Calculated properties

[r²SCAN] orthorhombic beryllium cadmium telluride (BeCd3Te4) (space group Amm2, No. 38) (remark: without LO-TO splitting): maximum zone-center phonon frequency (no LO-TO splitting) = 393 1/cm
[HSE] orthorhombic Ba6Na2CdIn3 intermetallic (space group Immm, No. 71): mean density of states in a window of roughly ±0.4 eV centred on EF = 0.760 states/eV per atom
[r²SCAN] monoclinic aluminum bismuth oxide (AlBiO3) (space group C2/m, No. 12): computed VBM–CBM gap = 2.98 eV
[PET-OMat-S (machine-learned potential)] tetragonal In4GeS3 (space group I4/mmm, No. 139), +1% [100] uniaxial strain: strain energy = 0.587 meV/atom, longitudinal stress in uniaxial tension (+) or compression (−) = 0.812 GPa